Crystal; Case; Functional; Length of the forming Zn–Cl bond [Å]; Mayer bond order of the forming Zn-Cl bond
transition state for gas-phase ligand exchange between Mo(C2H5)Cl3 and Zn(C2H5)2 to give Mo(C2H5)2Cl2 and Zn(C2H5)Cl; reaction in the triplet state; ωB97X-D3(BJ); 2.62; 0.20